DFT results

| formula | symmetry | system | functional | remark | result |
|---|---|---|---|---|---|
| PbVBO5 | P3121 | - | HSE06 | - | calculated least direct gap 3.83 eV |
| Cu1 Ga1 Ge1 Te4 | No. 82 | - | r2SCAN+rVV10 | - | formation energy -0.20 eV/atom |
| magnesium orthotellurate | No. 15 | - | r2SCAN+U, scaled to measurement | - | energy of Mn²⁺'s emission from r2SCAN+U 2.32 eV |
| thorium tin oxide (Th₃SnO₇) | No. 129 | - | r2SCAN | - | density 9.10 g/cm³; energy above competing phases 23 meV/atom; cohesive energy 7.39 eV/atom |
| Ti-Ni-Pd compound Ti₄Ni₃Pd₉ | No. 187 | (202̄1) face, NM calculation | r2SCAN | - | surface energy 2.02 J/m2 |
| La-Os compound La₄Os | No. 141 | (101) face | r2SCAN | - | adsorption energy of whole CH4 in r2SCAN -0.13 eV |
| Ag2 Cl4 Hf1 I2 | No. 13 | S-for-Cl substitution (S_Cl) | the study of a defect (r2SCAN+rVV10, against HSE06's band edges) | - | defect's formation energy in mid-gap, under the growth that favours it -0.27 eV |
| gallium aluminum oxide (GaAlO₃) | No. 33 | - | r2SCAN | - | shear modulus 91 GPa; Young's modulus 240 GPa |
| titanium vanadium germanide (TiVGe) | No. 129 | - | a learned potential, on a structure that the potential relaxed and DFT didn't | - | volume by a learned potential, on a structure that it relaxed and DFT didn't 15.02 Å³ per atom; formation energy by a learned potential, on a structure that it relaxed and DFT didn't -0.578 eV per atom; energy above rivals by a learned potential, on a structure that it relaxed and DFT didn't -8 meV per atom |
| sodium indium telluride (Na₅InTe₃) | No. 62 | - | r2SCAN+rVV10 | - | density 3.72 g/cm³; energy above competing phases 85 meV/atom; cohesive energy 2.65 eV/atom |
| chalcopyrite GaAs₀.₅P₀.₅ | No. 122 | (110) face | r2SCAN | - | ionization potential 5.35 eV |
| lead pyroarsenate | No. 12 | (001) face | r2SCAN | perhaps lowered by a distortion | surface energy 0.27 J/m2 |